r2SCAN+rVV10 gives a SrS2 (112) [I4/mcm]/GeO2 (100) [P42/mnm] junction a work of separation W_sep of 0.81 J/m2, a smallest cross-interface atomic separation of 2.38 Å and a dipole-induced potential shift at the interface of -1.65 eV.
HSE06+SOC predicts that an In0.625Al0.0625Ga0.3125P/GaAs heterostructure, coherently strained to (001)-oriented GaAs has a conduction band offset (second layer relative to the first layer) of -0.084 eV, a valence band offset (first layer relative to the second layer) of -0.449 eV, a calculated E_g(first layer) of 1.837 eV and a calculated E_g(second layer) of 1.304 eV.
r2SCAN+rVV10 gives 1L PdS2 on a W (111) electrode (remark: the sheet didn't stay whole) an unrelaxed W_sep of 6.409 J/m2, a vertical separation d_z at the interface of 1.347 Å, a WF of the contact of 4.250 eV and a vacuum-level shift ΔE_vac upon sheet adsorption of 1.165 eV.
r2SCAN with HSE06 band edges predicts that Er5Si3 on a Si (100) substrate, with interfacial As (remark: this method failed its lab check; 4f levels left out) has an n-type Schottky barrier of 0.24 eV and a p-type Schottky barrier of 0.88 eV.